Q: What does DFT-r2SCAN give for a (101̄1) slab of CuTaO₃ (copper tantalum oxide) in No. 167?
A: The surface energy is 0.90 J/m2.

Q: What does DFT-r2SCAN give for Ca₇Bi₂S₁₀ (calcium bismuth sulfide) in No. 1?
A: The magnetic moment is 0.00 μB/atom.